Compound  Symmetry  Theory  Remark  Total magnetic moment per atom [μB/atom]
HfV6Rh  P4/nmm  r²SCAN  -  0.00
Au4Ag12Te7Se  R3  r²SCAN  -  0.00
Ga2Ir3Fe3B  Fmm2  r2SCAN+rVV10  -  0.95
Y2AgIn2  P21/m  r²SCAN  the magnetic order is undecided  0.03
Co3In2P4  P21/c  r2SCAN+rVV10  the magnetic order is undecided  0.01
TaWO5  C2/c  r2SCAN+U  -  0.00
ZrRhCoTe6  Pm  r2SCAN+rVV10  -  0.00
TaBF8  P21  r2SCAN+rVV10  -  0.00
Pd2O5S  I41/a  r²SCAN  -  0.00
NaCaBiSnTe4  Pmmm  r2SCAN+rVV10  -  0.00
Sr2O4  P42  r²SCAN  -  0.00
FeNi3Ge3As  Pm  r²SCAN  -  0.00
Cu2MnWTe5  P3  r2SCAN+rVV10  the magnetic order is undecided  0.41
Cu5Co13Y6  P-3m1  r²SCAN  the magnetic order is undecided  0.66
AuCs  I41/acd  r²SCAN  -  0.00
Mo3CaP  R3m  r²SCAN  -  0.00
CaF2  P4/mmm  r²SCAN  -  0.00
Mn5Nb4Li6H30  I4  r²SCAN  the magnetic order is undecided  0.02
HfAuBiTe4  C2/m  r2SCAN+rVV10  -  0.00
SnAl2CdAs4  Pmn21  r2SCAN+rVV10  -  0.00
Nb4Ta19MnS16  Pm  LDA  -  0.00
Rh3CrO6  P2/c  r2SCAN+U  -  0.00
Ti2Zn2O5  Pm  r2SCAN+U  -  0.01
Sb2SiS6  P-31c  r2SCAN+rVV10  -  0.00